Calculations on SbS₂ (space group P2₁) with r2SCAN+rVV10 yield a hole effective mass along b of 0.39 m0, a valence-band hole effective mass at an angle of 7° to c of 1.1 m0 and a hole effective mass at 7° from the normal to the bc plane of 2.3 m0.
Calculations on TiIr₂Zn intermetallic (space group Fm-3m) with r2SCAN yield an electronic DOS at the Fermi energy of 0.076 per eV per atom.